DFT results

## H2 adsorbed on Rh(111) precovered with 1.3 acac per nm², 1.57 nm² cell, acac: acetylacetonate
rev-vdW-DF2 results
remark: it may split as it lands
minimum adsorbate–surface H–Rh distance: 1.68 Å
d(H–H) in the adsorbate: 0.93 Å